Calculated properties

* CdHgTe2 (Pmn21): SCAN+rVV10 V/N 36 Å³/atom
* ZnIn2S2Se2 (P1): DFT-PBEsol computed Eg 1.1 eV
* VTe2 (P-3m1), +1.2% shear strain between [1-100] and [0001]: DFT (LDA) computed Eg 0.0 eV
* B3 beryllium selenide: DFT-PBEsol V/N 17 Å³/atom
* LuRhH6 (R-3m): DFT-HSE06 computed Eg 1.7 eV
* TaRuFe4 (F-43m): MACE-MPA-0 (machine-learned potential) longitudinal wave velocity of the polycrystalline aggregate 4.950 km s⁻¹, polycrystalline shear wave velocity 2.692 km s⁻¹, Debye temperature from elastic constants 381.7 K
* MgZnS2 (I-42d), +1% uniaxial strain along [110]: DFT-HSE06 computed minimum direct band gap 3.849 eV, E_strain 0.463 meV per atom, uniaxial normal stress (compression negative) 0.695 GPa
* TiNbC (Cm): DFT-r2SCAN ρ 6.240 g/cm³, average nearest-neighbour interatomic distance 2.147 Å, a-axis length 5.380 Å, unit cell dimension b 9.191 Å, lattice parameter c 4.937 Å, β (conventional cell) 92.31 °
* rhombohedral lanthanum iron oxide, -2.4% biaxial strain in the (0001) plane: DFT-r2SCAN a-axis length 5.477 Å, lattice parameter c 13.61 Å, ρ 6.839 g/cm³, average nearest-neighbour interatomic distance 2.060 Å, shortest bond length from Fe to its first coordination sphere 1.976 Å, longest Fe bond length in the first coordination shell 1.976 Å [observed: unstrained LaFeO3 (perovskite, Pnma): density = 6.631 g/cm³ (from unit-cell volume)]
* IrCd2 (Fm-3m): MACE-MPA-0 (machine-learned potential) Voigt–Reuss–Hill shear modulus 22.37 GPa, polycrystalline Young's modulus (Hill) 62.13 GPa, C11 119.2 GPa, C12 80.12 GPa, C44 24.49 GPa, Hill-averaged Poisson ratio 0.389
* AgInTe2 (silver indium ditelluride) (I-42m), -0.5% biaxial strain in the (110) plane: DFT-PBEsol E_strain 0.250 meV per atom, avg. in-plane stress (+ = tension) -0.246 GPa
* ScCu2Ga4 (R-3m), on the lattice of ScIr2Ga4: DFT-r2SCAN computed Eg 0.0 eV
* Li7Zn (Fm-3m): DFT-r2SCAN heat of formation 0.0 eV/atom
* GeSi7 (P-43m), +1.2% uniaxial strain along [111]: DFT-r2SCAN a-axis length 5.480 Å, ρ 2.717 g/cm³, average nearest-neighbour interatomic distance 2.365 Å, shortest bond length from Si to its first coordination sphere 2.361 Å, longest Si bond length in the first coordination shell 2.407 Å, strain averaged over the two transverse directions -0.191 %
* Zn2SiGeSe6 (R3), +1.5% uniaxial strain along [0001]: rVV10 (remark: without LO-TO splitting) maximum zone-center phonon frequency (no LO-TO splitting) 319 cm-1
* CdGaAlSTe2Se (P1): PET-MAD-S 1.6+D3(BJ) (machine-learned potential) heat of formation -0.7 eV/atom
* Rb4K4SeS3 (Pm): optB88-vdW (remark: doubtful: it includes the strain energy of another functional's geometry) heat of formation -1.3 eV/atom
* ZrMo2Se8 (C2/m): r2SCAN+D3(BJ) mean radius of the first coordination shell around the selenium site 2.440 Å
* Mo5S2Se6Te2 (P3m1): r2SCAN+rVV10 (remark: without LO-TO splitting) maximum zone-center phonon frequency (no LO-TO splitting) 382 cm-1
* GaAlBSb3 (Imm2): PET-MAD-S 1.6 (machine-learned potential) heat of formation 0.1 eV/atom
* AlBP2 (P3m1), +1% uniaxial strain along [1-100]: PBE0-1/3 computed minimum direct band gap 3.221 eV
* Zr4Au (I4/mmm): EAM (force field) bulk modulus K 102 GPa
* ZnInAlS4 (I-4), -1.5% biaxial strain in the (100) plane: DD-RSH-CAM computed minimum direct band gap 3.884 eV
* RuCu (Amm2): PBEsol+DMFT largest persistent d-electron local moment in the paramagnet 0.240 μB, max. instantaneous d moment 1.585 μB, quasiparticle mass enhancement 1.260
* Cd3HgZn3S7 (R3m): DFT-r2SCAN heat of formation -0.8 eV/atom
* A15 Ta3Pt: DFT-PBEsol bulk modulus K 243 GPa
* Fr2AsOCl4F (I4mm): HSEsol (remark: without LO-TO splitting) maximum zone-center phonon frequency (no LO-TO splitting) 869 cm-1
* MgCdS2 (R3m), +0.5% uniaxial strain along [0001]: GW (G₀W₀@HSE06) computed Eg 3.5 eV
* RbAgPbF6 (P312): optB88-vdW (remark: doubtful: it relaxed to a cell whose proportions differ from the given one's by over 8%) V/N 20 Å³/atom
* Sc3Rh3Fe2CoCd3 (Imm2): DFT-HSE06 (remark: doubtful: it relaxed to a cell whose proportions differ from the given one's by over 8%) computed Eg 0.0 eV
* CaMnF6 (R-3), -3% uniaxial strain along [0001]: TM net magnetization 0.4 μB per atom
* LuInC3N6 (R3): TPSSh enthalpy of mixing ΔH_mix from the R32 end members Lu2C3N6 and In2C3N6 0.208 meV per atom